Task: estimate the HSE result for an aluminum-site vacancy neighboring nitrogen on the oxygen site in theta-Al₂O₃ (charge -3, spin 1/2, on the Al site with 4 O at a mean 1.77 Å and the O site with 3 Al at a mean 1.83 Å, about Cs symmetry, nucleus: N with 2 Al at 1.92 Å, part of the defect and with the most spin).
Answer: site-projected net spin of p character (PAW sphere) 0.565 electrons